Formula & Space group & Theory & Remark & Result \\
\hline
Ce4 O4 S4 Ti1 & C2/m & HSE06 & - & computed min. direct gap 0.75 eV \\
Cl6 K2 Si1 & Fm-3m & HSE06 & - & computed min. direct gap 4.30 eV; bandgap calculated with spin–orbit coupling (SOC) 4.27 eV \\
C7H8BBrO3 & P-1 & HSE06 & - & computed min. direct gap 4.27 eV; bandgap calculated with spin–orbit coupling (SOC) 4.23 eV \\
H1 Li2 Mn1 O8 P2 & P21 & HSE06 & - & computed min. direct gap 3.42 eV \\
Al1 Ca6 N5 & P63/mcm & HSE06 & - & computed min. direct gap 1.77 eV; bandgap calculated with spin–orbit coupling (SOC) 1.50 eV \\
Ge1 O5 Sr3 & I4/mcm & HSE06 & - & computed min. direct gap 4.40 eV; bandgap calculated with spin–orbit coupling (SOC) 4.40 eV \\
CO2 (carbon dioxide) & P42/mnm & HSE06 & - & computed min. direct gap 8.95 eV; bandgap calculated with spin–orbit coupling (SOC) 8.43 eV \\
Ba4 O10 Pd1 Ti2 & Cmce & HSE06 & - & computed min. direct gap 3.61 eV; bandgap calculated with spin–orbit coupling (SOC) 3.62 eV \\
In1 Na1 S1 Se1 & I212121 & HSE06 & - & computed min. direct gap 2.67 eV; bandgap calculated with spin–orbit coupling (SOC) 2.65 eV \\
C8H24F6N2Tc & R-3 & HSE06 & - & computed min. direct gap 5.90 eV \\
Rb3 Sm2 Te6 Tm1 & C2/m & HSE06 & 4f levels left out & computed min. direct gap 2.55 eV \\
Cr2 Na3 P3 S12 & P21/c & HSE06 & - & computed min. direct gap 2.95 eV \\
F1 La2 N1 Se1 & C2/m & HSE06 & - & computed min. direct gap 3.29 eV; bandgap calculated with spin–orbit coupling (SOC) 3.01 eV \\
Fr1 Gd1 Se4 & P4/nbm & HSE06 & - & computed min. direct gap 1.82 eV; bandgap calculated with spin–orbit coupling (SOC) 1.31 eV \\
K1 Np3 O9 & Pm & HSE06 & - & computed min. direct gap 2.60 eV \\
Cl6 Rb2 V1 & Immm & r²SCAN+U+rVV10 & - & computed min. direct gap 0.93 eV \\